Computed values

PBE0-D3(BJ) run on gaseous CH3CHNH finished: shortest C-H distance = 1.090 Å, longest C-H distance = 1.10 Å, C-C distance = 1.49 Å, C-N distance = 1.26 Å, N-H distance = 1.02 Å